First-principles data

With r2SCAN meta-GGA, we obtain for Sr2LaBiO6 (P21/c) a splitting of the top two valence bands of 0.00 eV.
With r2SCAN meta-GGA, we obtain for Cs2AuF6 (C2/m) an effective mass of electrons of 15.00 m_0.